Calculated properties

1. w-AlN, Ca_Al defect, charge +1, spin 1, about Cs symmetry, nucleus: Al with 4 N at 1.87 to 1.90 Å, 4.54 Å from the atom with the most spin, mean of 2 alike: DD-PBE0 on HSE06 geometries (remark: the isotropic part lacks core polarization) isotropic component of the aluminum-27 hyperfine interaction 1.62 MHz, ²⁷Al dipolar hyperfine coupling b (A_∥ = a_iso + 2b) 0.81 MHz
2. sapphire (Al₂O₃), Oᵢ–Y_Al, charge -1, spin 1/2, about C1 symmetry, nucleus: Al with 7 O at 1.85 to 2.13 Å, 2.0 Å from the atom with the most spin: PBEsol on HSE06 geometries (remark: this charge is never the stable one; the isotropic part lacks core polarization) isotropic component of the aluminum-27 hyperfine interaction -20.5 MHz, ²⁷Al dipolar hyperfine coupling b (A_∥ = a_iso + 2b) -1.05 MHz